Within LDA, tetragonal IrNb (P4/mmm, tetragonal) (uniaxial ε_[001] = +2%, ε$_{⊥}$ = 0) (remark: doubtful) is found to have an energy relative to the unstrained cell of 9.438 meV/atom.
Within AM05+SOC, tetragonal AlCo$_{2}$Mn (P4/mmm, tetragonal) is found to have a density of states within about 0.4 eV of the Fermi level of 0.698 states/eV per atom, a largest spin moment on one atom of 2.829 μB and a largest orbital moment on one atom, in size of 0.022 μB.
tetragonal Ni$_{4}$Pt$_{3}$Mn (P4/mmm, tetragonal) (under biaxial strain of +0.5% in the (001) plane) was studied in HSE06 (remark: not the ground state), where its net magnetic moment equals 1.09 μB per atom.
trigonal Mo$_{3}$TiS$_{2}$Te$_{6}$ (P3m1, trigonal) (external pressure of 3 GPa) was studied in r2SCAN+rVV10, where its volume equals 22.5 Å³ per atom.
Within MACE-MPA-0 (machine-learned potential), orthorhombic GaSn$_{3}$N (Cmcm, orthorhombic) (remark: doubtful: it relaxed to a cell whose proportions differ from the given one's by over 8%; without LO-TO splitting) is found to have a highest zone-center phonon frequency of 160 cm⁻¹.
Within r2SCAN, monoclinic MnScCl$_{5}$ (C2/c, monoclinic) (moments aligned ↑↑↓↓) is found to have a largest spin moment on one atom of 4.273 μB and an energy relative to the parallel start of -0.896 meV per Mn atom.
RuCoNi2Al4 (Amm2) was studied in PBEsol+DMFT, where its theoretical band gap equals 0.00 eV.
triclinic In$_{3}$Y$_{3}$Se$_{2}$S$_{4}$ (P1, triclinic) was studied in PET-OMAD-S (machine-learned potential), where its volume equals 25.6 Å³ per atom.
Within SG4, monoclinic ReSnS$_{3}$Se (C2/m, monoclinic) (remark: doubtful: it includes the strain energy of another functional's geometry) is found to have a formation energy of -0.21 eV per atom.
Within DSH, tetragonal Y$_{2}$Ba$_{2}$O$_{5}$ (P4/mmm, tetragonal) is found to have a theoretical smallest direct gap of 4.739 eV.
In$_{2}$Ni$_{3}$Se$_{2}$ shandite was studied in r2SCAN, where its theoretical band gap equals 0.00 eV.
Within PBEsol, monoclinic Bi$_{2}$In$_{3}$Cu$_{2}$ (C2/m, monoclinic) is found to have a density of states within about 0.2 eV of the Fermi level of 0.352 states/eV per atom, a shear modulus (Hill average) of 20.31 GPa, a Young's modulus (Hill average) of 54.99 GPa, a Poisson's ratio (Hill average) of 0.353, a longitudinal speed of sound in a polycrystal of 3.103 km/s and a transverse speed of sound in a polycrystal of 1.477 km/s.
Within PET-OMat-S (machine-learned potential), tetragonal PdPt$_{2}$Ni$_{2}$Ru (P4/mmm, tetragonal) (under biaxial strain of +2% in the (001) plane) is found to have an energy relative to the unstrained cell of 8.313 meV/atom and a mean in-plane stress, positive in tension of 4.730 GPa.
trigonal Al$_{2}$Cr$_{6}$O (P-3m1, trigonal) was studied in r2SCAN, where its volume equals 11.5 Å³ per atom.
TiPdGe (F-43m) was studied in SevenNet-0 (machine-learned potential) (remark: without LO-TO splitting), where its highest zone-center phonon frequency equals 192 cm⁻¹.
Within LDA, monoclinic LiP$_{2}$VS$_{6}$ (P2/c, monoclinic) (remark: not the ground state) is found to have a density of states within about 0.4 eV of the Fermi level of 0.288 states/eV per atom, a spin polarisation near the Fermi level of 31.47 % and a largest spin moment on one atom of 1.545 μB.
Within PBEsol, TiNi2Au (P4/mmm) (remark: without LO-TO splitting) is found to have a highest zone-center phonon frequency of 235 cm⁻¹.
orthorhombic Zn$_{11}$Ca$_{2}$Ba (Immm, orthorhombic) (under +3.38% shear between [001] and [100]) was studied in HISS, where its theoretical band gap equals 0.00 eV.
CoAlF6 (R-3) was studied in r2SCAN, where its volume equals 11.1 Å³ per atom.
Within HSE06, tetragonal LuBaTe$_{2}$H (P4/mmm, tetragonal) is found to have a density of 6.285 g/cm³, a mean distance to the nearest neighbour of 2.774 Å, a lattice constant a of 5.904 Å, a lattice constant c of 4.310 Å and a mean distance from the H site to its 2 nearest neighbours of 2.155 Å.
rhombohedral BiLi$_{7}$O$_{6}$ (R3, rhombohedral) (lattice parameters set to Li$_{7}$NbO$_{6}$ values) was studied in PBEsol (remark: doubtful), where its hole mass (harmonic mean over directions) equals 3.051 m_e.
orthorhombic NiPt (Pmmn, orthorhombic) was studied in PBEsol+DMFT, where its theoretical band gap equals 0.00 eV. As measured, Pt0.5Ni0.5 (alloy, disordered fcc, Fm-3m) has a band gap of 0 eV (a metal, no gap).
triclinic C$_{7}$H$_{5}$NTe$_{5}$ (P-1, triclinic) was studied in rVV10, where its formation energy equals 0.32 eV per atom.
tetragonal ZrHfO$_{4}$ (I4$_{1}$/a, tetragonal) (under biaxial strain of +1% in the (001) plane) was studied in r2SCAN, where its energy relative to the unstrained cell equals 3.761 meV/atom and its mean in-plane stress, positive in tension equals 5.817 GPa.
Within PET-MAD-S 1.6 (machine-learned potential), tetragonal CdLi$_{2}$GeS$_{4}$ (I-42m, tetragonal) is found to have a shear modulus (Hill average) of 19.52 GPa, a Young's modulus (Hill average) of 51.00 GPa, an elastic constant C11 of 65.28 GPa, an elastic constant C12 of 43.97 GPa, an elastic constant C13 of 33.13 GPa and an elastic constant C33 of 51.76 GPa.
rhombohedral BeCd$_{3}$Se$_{4}$ (R3m, rhombohedral) was studied in PBEsol, where its bulk modulus equals 55 GPa.
tetragonal In$_{2}$Ir$_{2}$Ca (I4/mmm, tetragonal) (+2% strain applied along the [001] axis) was studied in r2SCAN, where its volume equals 21.8 Å³ per atom.
orthorhombic Al$_{6}$Cr$_{6}$Mn (Immm, orthorhombic) was studied in r2SCAN, where its density of states within about 0.4 eV of the Fermi level equals 0.647 states/eV per atom and its largest spin moment on one atom equals 3.844 μB.
monoclinic BiSn$_{4}$Ca$_{2}$Sb$_{3}$ (Pm, monoclinic) (external pressure of 2 GPa) was studied in r2SCAN (remark: doubtful), where its density of states within about 0.2 eV of the Fermi level equals 0.339 states/eV per atom.
Within PBEsol+U, orthorhombic CuTbC$_{2}$ (Amm2, orthorhombic) is found to have a density of states within about 0.2 eV of the Fermi level of 0.218 states/eV per atom, a mean Fermi velocity of 5.434 10⁵ m/s, a spin polarisation near the Fermi level of -2.03 % and a largest spin moment on one atom of 5.940 μB.
Ba2Ca2Sb2Se (I4/mmm) was studied in r2SCAN, where its mean electron effective mass equals 0.27 electron masses.
Within vdW-DF2, Fe7Mn3 (P3m1) (remark: doubtful: the cells may be in different spin or electronic states, so their differences needn't come from the stated change) is found to have a formation energy of 0.06 eV per atom.